Computed values

## SrLaAlO4 (strontium lanthanum aluminum oxide) (I4mm)
DFT (PBEsol) results
min. optical phonon freq. at Γ (imag. as negative): 119.1 1/cm
mean clamped-ion dielectric constant: 4.367
directionally averaged long-wavelength refractive index: 2.090
ne − no: 0.023
experiment: SrLaAlO4 (I4/mmm): refractive index 1.9663 (at 589 nm, middle principal value); SrLaAlO4 (tetragonal, I4/mmm): electronic permittivity 4.2 (along c, infrared reflectance)

## NbS2, sheet, +2% uniaxial strain in its plane, at right angles to a shortest lattice vector
GFN1-xTB (tight binding) results
min. optical phonon freq. at Γ (imag. as negative): 105.7 1/cm

## PbCaSn2O6 (lead calcium tin oxide) (P4/mmm)
AM05 results
min. optical phonon freq. at Γ (imag. as negative): -213.4 1/cm

## CdScBi intermetallic (P4/nmm)
MACE-MPA-0 (machine-learned potential) results
min. optical phonon freq. at Γ (imag. as negative): 45.01 1/cm

## MnFe3Pd3Ni (Pmm2)
SevenNet-0 (machine-learned potential) results
min. optical phonon freq. at Γ (imag. as negative): 25.07 1/cm

## MoAgPt intermetallic (Cmmm)
EAM (force field) results
remark: doubtful: it relaxed to a cell whose proportions differ from the given one's by over 8%
min. optical phonon freq. at Γ (imag. as negative): 74.94 1/cm

## Cd7HgS6Se2 (P3m1)
Stillinger-Weber (force field) results
min. optical phonon freq. at Γ (imag. as negative): 29.10 1/cm

## Sc2MgSiSe6 (R-3)
SevenNet-0 (machine-learned potential) results
min. optical phonon freq. at Γ (imag. as negative): 77.73 1/cm

## Pd8Ag3 intermetallic (C2/m)
SevenNet-0 (machine-learned potential) results
min. optical phonon freq. at Γ (imag. as negative): 45.61 1/cm

## NiAuIn3 (P2/m)
MACE-MPA-0 (machine-learned potential) results
min. optical phonon freq. at Γ (imag. as negative): 38.62 1/cm

## TiWMo2Co12 (P-6m2)
PET-OMat-S (machine-learned potential) results
min. optical phonon freq. at Γ (imag. as negative): 108.3 1/cm

## TaAu2 intermetallic (Immm)
PET-OMat-S (machine-learned potential) results
min. optical phonon freq. at Γ (imag. as negative): 82.93 1/cm

## PdAg2Sn4 intermetallic (C2/m)
hybrid DFT (HSE06) results
min. optical phonon freq. at Γ (imag. as negative): 52.70 1/cm

## C7H8Se (P21)
r2SCAN+D3(BJ) results
min. optical phonon freq. at Γ (imag. as negative): 26.45 1/cm

## HgMgSeTe (Pmm2), lattice parameters set to CdHgSeTe values
PET-OMat-S (machine-learned potential) results
min. optical phonon freq. at Γ (imag. as negative): 29.35 1/cm

## SrCo2B2 (strontium cobalt boride) (Fddd)
PET-OMat-S (machine-learned potential) results
min. optical phonon freq. at Γ (imag. as negative): 116.4 1/cm

## L12 Al3Ti (Pm-3m)
DFT (r2SCAN) results
min. optical phonon freq. at Γ (imag. as negative): 272.1 1/cm

## Nb7Pt intermetallic (I4/mmm)
MACE-MPA-0 (machine-learned potential) results
min. optical phonon freq. at Γ (imag. as negative): 96.76 1/cm

## Zn3CdSSe3 (Cm)
Stillinger-Weber (force field) results
min. optical phonon freq. at Γ (imag. as negative): 79.08 1/cm

## Fe2MnNiGe8 (iron manganese nickel germanide) (Immm)
SevenNet-l3i5 (machine-learned potential) results
min. optical phonon freq. at Γ (imag. as negative): -31.43 1/cm

## LiSmAu2P2 (lithium samarium gold phosphide) (P-3m1)
PET-OMat-S (machine-learned potential) results
min. optical phonon freq. at Γ (imag. as negative): 54.22 1/cm

## NbRu2Fe intermetallic (P4/mmm)
rVV10 results
min. optical phonon freq. at Γ (imag. as negative): 130.9 1/cm

## Na5PO4Te (P4/nmm)
BEEF-vdW results
min. optical phonon freq. at Γ (imag. as negative): 72.89 1/cm

## Al3GaP3Sb (R3m)
GFN1-xTB (tight binding) results
min. optical phonon freq. at Γ (imag. as negative): 70.20 1/cm

## ZrSiO4 (Cmmm)
DFT (PBEsol) results
min. optical phonon freq. at Γ (imag. as negative): 133.6 1/cm
mean clamped-ion dielectric constant: 4.595
directionally averaged long-wavelength refractive index: 2.143
experiment: ZrSiO4 (phase not stated): electronic permittivity 3.8 (refractive index squared); ZrSiO4 (zircon, I41/amd): refractive index 1.92 (at 589 nm, 293 K)

## Ba3PtO4 (barium platinum oxide) (R-3c)
PET-OMat-S (machine-learned potential) results
min. optical phonon freq. at Γ (imag. as negative): -145.7 1/cm

## AgSmSe2 (silver samarium selenide) (R-3m)
PET-OMat-S (machine-learned potential) results
min. optical phonon freq. at Γ (imag. as negative): 28.15 1/cm

## C20H14F4O4 (P-1), at 1 GPa
r2SCAN+D3(BJ) results
min. optical phonon freq. at Γ (imag. as negative): 40.93 1/cm

## Nb2Au4Cd3 intermetallic (P-3m1)
DFT (PBEsol) results
min. optical phonon freq. at Γ (imag. as negative): 40.77 1/cm

## InAlO3 (indium aluminum oxide) (R3c), (0001)-plane biaxial strain: -0.5%
DFT (r2SCAN) results
min. optical phonon freq. at Γ (imag. as negative): 152.5 1/cm
mean clamped-ion dielectric constant: 3.826
directionally averaged long-wavelength refractive index: 1.956
ne − no: -0.057

## CoNiAl2 (P4/mmm)
GAM results
min. optical phonon freq. at Γ (imag. as negative): 199.0 1/cm

## Mg3HfTi2Ag6 intermetallic (Cmmm)
MACE-MPA-0 (machine-learned potential) results
min. optical phonon freq. at Γ (imag. as negative): 61.65 1/cm